Simulation summary

| formula | space group | system | method | remark | result |
|---|---|---|---|---|---|
| NiRhPdGa | F-43m | under biaxial strain of +1% in the (001) plane | LDA | - | magnetization M 0.17 μ_B/atom |
| Mg8SeTe7 | Pmm2 | +4.5% uniaxial strain along [010] | HSE06 | - | first-shell Se bond distance (max.) 2.651 Å; strain averaged over the two transverse directions -1.589 % |
| ZnAs2Te | R3m | +0.5% biaxial strain in the (0001) plane | LDA | - | cell volume per atom 24.7 Å³/atom |
| VAu2Ag6 | C2/m | - | MACE-MPA-0 (machine-learned potential) | not the ground state | E_form 0.07 eV/atom |